Calculated properties

optB88-vdW//rev-vdW-DF2 gives splitting of chemisorbed MoO(OH) into adsorbed MoO2 and a hydrogen adatom on Si-terminated Mo5Si3(110) (remark: this method puts whole depositions too far uphill) a reaction energy (each species adsorbed separately) of -0.30 eV.

r²SCAN+rVV10 gives the reaction Si-O + HCl → Si-Cl + H-O of one molecule with one Si-O bond in amorphous SiO2 (at one 1.62 Å bond picked as typical, with the attacked Si bonded to 4 O, and the leaving O to 2 Si at an angle of 140° to the bond) (remark: this method missed its lab check on reaction energies; a learned potential made the glass; the attacked bond doesn't fully break) a reaction energy (from the free gas and the empty glass, negative if favourable) of 1.16 eV.

r²SCAN+rVV10//rev-vdW-DF2 predicts that the loss of one H atom from adsorbed HCHO to the Ir(111) surface, leaving HCO* and H* (remark: not checked against measurements) has a reaction energy (each species adsorbed separately) of -0.71 eV.

optB88-vdW//rev-vdW-DF2 gives the reaction CH2* → CH* + H* on N/Ti-terminated TiN(100) (remark: not checked against measurements) a reaction energy (each species adsorbed separately) of 0.68 eV.

r²SCAN+rVV10//rev-vdW-DF2 gives Ru(acac)2* + O* → Ru(CH3C(O)CHC(CH2)O)(acac)* + OH* on Ru(10-11) (acac: acetylacetonate) (remark: this method puts whole depositions too far uphill) a reaction energy (each species adsorbed separately) of -0.34 eV.

optB88-vdW//rev-vdW-DF2 gives AlH(CH3)2(ads) → AlH(CH3)(ads) + CH3(ads) on θ-CuAl2(001) (Al termination, CH3 precoverage 6.8 nm⁻²) (surface cell area 1.46 nm²) (remark: this method puts whole depositions too far uphill; the surface itself rearranges; the layer rearranges into a higher form than its reference, and a lower one may exist) a reaction energy (each species adsorbed separately) of 0.22 eV.

rev-vdW-DF2 predicts that SiHCl* dissociation to SiCl* + H* over the hexagonal MoSi2(10-11) surface with Si termination (remark: not checked against measurements) has a reaction energy (each species adsorbed separately) of -0.48 eV.

rev-vdW-DF2//r²SCAN+rVV10 gives the reaction AsHC(CH3)3* → AsH* + H* + CH2C(CH3)2(g) (β-hydride elimination; the group's β H atom goes to a surface Si atom that is two bonds from its site) at the two atoms of one dimer (Si-AsHC(CH3)3 and Si-H) on otherwise bare Si(001)-(2×1) (2.36 nm² surface cell) (remark: not checked against measurements; a bare dimer is flat rather than buckled in some state) a reaction energy (to the separated products) of 1.29 eV, a reaction energy (to the adsorbed products, before desorption) of 0.99 eV and a desorption energy of the gaseous product of 0.30 eV.